According to r2SCAN+rVV10, CsTeTl (space group No. 12) has a distance to the next valence band of 0.58 eV.
At the DFT (r2SCAN) level, TiNi2Pt (space group Cmcm) shows a mean interband ε2 from 800 to 2500 nm of 42.
According to r2SCAN shifted to the HSE06 gap, MgS7Y4 (space group No. 8) has a refractive index at long wavelengths of 2.47, an electronic permittivity of 6.08, a refractive index at 589 nm of 2.62, a birefringence at long wavelengths of 0.084, a birefringence at 589 nm of 0.102 and an onset of direct absorption at 1 per μm of 2.83 eV.
At the DFT (r2SCAN) level, jadeite (AlNaO6Si2) (space group No. 15) shows a bulk modulus of 139 GPa. As measured, AlNaO6Si2 (C2/c) has a bulk modulus of 141.7 GPa (clinopyroxene, 300 K, isothermal).